Q: What does r2SCAN give for barium niobium oxide (Ba$_3$Nb$_5$O$_{15}$) [P4/mbm]?
A: The bulk modulus is 171 GPa.

Task: estimate the r2SCAN result for Mg3HgTe4 [P-43m].
Answer: electronic permittivity by r2SCAN 6.29

Task: estimate the r2SCAN result for the Tb-Ni-Rh compound Tb$_4$Ni$_3$Rh [Pmm2].
Answer: resistivity at 300 K of a square wire 8 nm wide in r2SCAN, with any correction for spin-orbit coupling 38.5 μΩ cm, Drude lifetime of the electrons at 300 K 9.0 fs, phonon-limited resistivity at 77 K by Ziman's formula in r2SCAN, with any correction for spin-orbit coupling 7.77 μΩ cm, plasma energy in r2SCAN 3.79 eV, rise of the phonon-limited resistivity with temperature at 300 K in r2SCAN, with any correction for spin-orbit coupling 0.345 % per K and ratio of the highest to the lowest resistivity by direction in r2SCAN, with any correction for spin-orbit coupling 2.40

Task: estimate the HSE06 result for Y3IrO6 [R-3].
Answer: volume 13.7 Å³/atom